Simulation summary

AgAu₂Zn (P4/mmm), (1 1 0) slab, 8.5 Å thick film
functional: DFT-r2SCAN
workfunction: 4.57 eV

Co3Cu2Al8 (Cmmm), (110) surface, 6.5 Å film
functional: DFT-HSE06
workfunction: 4.22 eV

C₅Hf₄V, thin film exposing the (001) face, slab thickness ca. 11 Å, Miller indices {100} referred to the underlying cubic lattice
functional: mBEEF
workfunction: 4.03 eV

La₃Pd, thin film exposing the (100) face, ca. 7 Å thick
functional: DFT-r2SCAN
workfunction: 2.86 eV

B₄HfNb₂ (Immm), (0 1 0) slab, 8.3 Å thick film
functional: DFT-HSE06
workfunction: 4.44 eV

Co₂CsS₂ (I4/mmm), (1 0 1) slab, 3.6 Å thick film
functional: DFT-r2SCAN
remark: doubtful: the k-mesh, or the interpolation on it, may be too coarse
workfunction: 4.06 eV

CuLaMg (P-62m), (10-10) slab, 19.8 Å thick film
functional: r²SCAN+SOC
workfunction: 2.83 eV

Al₅Co₃Ru₂ (P4/mmm), (1 0 1) slab, 11.3 Å thick film
functional: DFT-PBEsol
workfunction: 4.04 eV